[LAK on r2SCAN geometries] melt-quenched amorphous InGaZnO4 (quench rate 3 K/ps), Ga atom (bonded to 4 O; 2.66 Å from the defect) at interstitial H (charge -1; as H on metal; nearest metals Zn at 1.7 Å, Zn at 1.9 Å, In at 2.2 Å, Ga at 2.7 Å and Ga at 3.1 Å) (remark: such values missed their lab check; a learned potential made the glass; usually not the lowest form at this charge; includes a lasting rearrangement of the glass): quadrupole coupling C_Q of ⁷¹Ga = 12.3 MHz
[LAK on r2SCAN geometries] gallium zinc oxide (amorphous, 5 Ga per 1 Zn), Ga atom (bonded to 5 O; 3.81 Å from the defect) at an O vacancy holding one H (charge -1; as H on metal; the missing O was bonded to 2 Ga and 1 Zn; nearest metals Ga at 1.2 Å, Ga at 1.8 Å, Zn at 2.5 Å, Ga at 3.3 Å and Ga at 3.3 Å) (remark: such values missed their lab check; a learned potential made the glass; metals trap two of the electrons, and in HSE06 such forms are almost never as stable as charge +1): quadrupole coupling C_Q of ⁷¹Ga = -17.7 MHz